Ti4CuGa5 [P4/m] by GGA-PBEsol → compression modulus 128 GPa